{"compound": "TmNiIn(11-21) slab", "space_group": "No. 189", "method": "learned potential, on a structure that it relaxed and DFT didn't", "ΔE_ads of H* (MLFF energy, MLFF-optimised geometry) [eV]": -0.80, "ΔE_ads of N* (MLFF energy, MLFF-optimised geometry) [eV]": -1.14, "MLIP adsorption energy difference (H minus N) at MLIP-optimized geometries [eV]": 0.34}
{"compound": "CsTl2TaTe4", "space_group": "No. 121", "method": "r2SCAN+rVV10", "formation energy from the elements [eV per atom]": -0.58}
{"compound": "AlGa3As2P2 region 1 µm thick with a doping level of 1 × 10¹⁵ cm⁻³", "method": "DFT (PBEsol)", "ΔE_f relative to the binaries [meV atom⁻¹]": 17.3}
{"compound": "CsPd3Te2", "space_group": "R-3m", "method": "r2SCAN+rVV10", "V/N [A^3/atom]": 29.3}